Computed values

Formula  System  Theory  Remark  Bond length F-Si (to the surface) [Å]  Height above the adsorbate-free surface's top heavy atom [Å]
Si(100)-(2×1) with the dangling bond of every dimer atom saturated by one F  F atom (bonded to Si of the surface; one of 2 alike) of reacted SF6 (split into F4S (with no bond to the surface) and 2 × F (on Si)), θ = 0.85 nm⁻²  r2SCAN+rVV10  other products may be lower  1.58  0.0